At the r2SCAN level, HfZrTi2O8 (space group P-4m2) shows a volume of 12.8 A^3/atom.

According to PET-OMat-S (machine-learned potential), TaW4N5 (space group P-6m2, No. 187) has a lowest q = 0 optical phonon frequency ν_opt (minus sign if imaginary) of 47.22 cm-1.

At the GW (G0W0 from PBE) level, KScO2 (space group R-3m, No. 166) shows a calculated electronic band gap of 5.84 eV.

According to HSE06@PBE, Ga5AlN6 (space group P3m1, No. 156) (under biaxial strain of +2.4% in the (0001) plane) has a calculated electronic band gap of 3.16 eV.

At the PBE level, ordered Hf0.75Zr0.25Se2 (space group Immm, No. 71) shows a volume of 26.5 A^3/atom.

According to PET-MAD-S 1.6 (machine-learned potential), Hf2ZrRuN4 (space group Pmmm, No. 47) (under biaxial strain of +0.8% in the (001) plane) has a volume of 11.4 A^3/atom.

According to PBE+U, CoNi6O8 (space group I4/mmm, No. 139) has a lattice parameter along the a axis of 5.900 Å and a length of lattice vector c of 8.319 Å.

At the PBEsol level, HfPtSi (space group Pnma, No. 62) (+3% [001] uniaxial strain, lateral dimensions fixed) shows an elastic strain energy of 15.07 meV/atom and a stress along the uniaxial loading direction (positive for tension) of 9.912 GPa.

At the LDA level, Cu4In3ScO8 (space group P2/m, No. 10) (remark: doubtful: it includes the strain energy of another functional's geometry) shows a formation energy from the elements of -1.66 eV atom⁻¹.

According to PBEsol, CaZnO2 (space group R-3m) (at 12 GPa) has a calculated electronic band gap of 3.19 eV.

According to PET-OMAD-S (machine-learned potential), ordered In0.5Al0.5Sb (space group F-43m, No. 216) has a volume of 31.8 A^3/atom.

At the optB88-vdW level, ZrPtS4 (space group C2/m, No. 12) (-0.8% [001] uniaxial strain) (remark: doubtful) shows a direction-averaged hole mass mh (harmonic mean) of 0.892 m0.

According to rev-vdW-DF2, GeF2 (space group P2_12_12_1, No. 19) (+3% [001] uniaxial strain) has a conduction-band effective mass of 1.18 m0.

At the revPBE level, a free-standing 2D crystal of ZrSnSe4 shows a density of states within about 0.2 eV of the Fermi energy of 0.227 states/eV per atom.

At the PBEsol level, Ag4PdNiSn2 (space group Pm, No. 6) (under biaxial strain of +1% in the (001) plane) shows a density of states within about 0.2 eV of the Fermi energy of 0.439 states/eV per atom, an elastic strain energy of 1.199 meV/atom and a mean biaxial stress (tension positive) of 1.156 GPa.

At the PBEsol level, ordered GeS0.25Se0.75 (space group Imma, No. 74) (remark: doubtful) shows a mean nearest-neighbour distance of 2.710 Å.

At the PBEsol level, ZnBi2SnO6 (space group R3, No. 146) (+1% [11-20] uniaxial strain) shows a volume of 13.4 A^3/atom.

According to PET-OMat-S (machine-learned potential), ordered LiTa0.5Nb0.5O3 (space group C2/m, No. 12) (+1.2% [100] uniaxial strain) has a volume of 12.9 A^3/atom.

According to PBEsol, AuCd (space group Pm-3m, No. 221) (at the lattice parameters of AuZn) (remark: without LO-TO splitting) has an ω_max(Γ) of 198 cm-1.

At the PBEsol level, Lu2AgTl (space group Fm-3m, No. 225) (pressure: 3 GPa) shows a lattice parameter along the a axis of 7.091 Å, a density ρ of 12.34 g/cm^3, a mean nearest-neighbour distance of 3.070 Å, a shortest Tl–neighbor distance in the first coordination shell of 3.070 Å, a longest Tl–neighbour distance in the first coordination sphere of 3.070 Å and a volumetric change of -3.450 %.

At the SCAN level, NbMoC2 (space group Pmm2, No. 25) (under biaxial strain of +1% in the (001) plane) shows a calculated electronic band gap of 0.00 eV.

According to PBE, Sc2ZrO5 (space group Cmc21) has a formation energy from the elements of -3.59 eV atom⁻¹.

According to PBE, TaNbAs2O10 (space group Pm) has a volume of 14.0 A^3/atom.

At the PBE level, spinel TiS2 (pressure: 2 GPa) (remark: without LO-TO splitting) shows an ω_max(Γ) of 379 cm-1.

According to PBE, Cd4SSe2Te (space group Cm) (-1% uniaxial strain along [010]) has a calculated direct gap Eg,dir of 0.362 eV.

At the PBEsol level, Ru9Pt (space group P-6m2, No. 187) shows a density of states within about 0.2 eV of the Fermi energy of 0.852 states/eV per atom.

At the SevenNet-l3i5 (machine-learned potential) level, LaZnSbS (space group P4/nmm, No. 129) (remark: doubtful: it relaxed to a cell whose proportions differ from the given one's by over 8%) shows a C44 of 5.99 GPa, a Poisson's ratio (Voigt–Reuss–Hill average) of 0.437, a polycrystalline P-wave velocity of 3.240 km/s, an isotropic aggregate VS of 1.082 km/s and an elastic Debye temperature θD of 125.3 K.

At the PBEsol level, Ag2CrO4 (space group Cmcm) shows a direction-averaged hole mass mh (harmonic mean) of 1.124 m0.

At the PBE level, ordered Mg0.5Zn0.5O (space group R3m, No. 160) (under biaxial strain of +0.8% in the (0001) plane) shows a volume of 12.6 A^3/atom.

According to PBEsol, Y2O3 (space group R-3c, No. 167) (at the lattice parameters of In2O3) has a mean nearest-neighbour distance of 2.129 Å and an average of the 6 shortest interatomic distances from the Y site of 2.193 Å.

At the optB88-vdW level, PbZnS2 (space group P-6m2, No. 187) (remark: doubtful) shows a conduction-band effective mass of 0.21 m0.

According to PBE, a free-standing 2D crystal of InSe (+2.4% in-plane biaxial strain) has an IP of 5.83 eV.